Calculated properties

Compound & Symmetry & Case & Theory & Remark & Result \\
\hline
NbVO5 & P1 & neutral O vacancy (next to 2 Nb and 1 V), 28-atom cell, from the pure elements & revPBE & doubtful: it includes the strain energy of another functional's geometry & formation energy 2.62 eV \\
orthorhombic HfN$_3$TiZr & Imm2 & - & DFT-PBEsol & - & density of states within about 0.4 eV of the Fermi level 0.392 states/eV per atom \\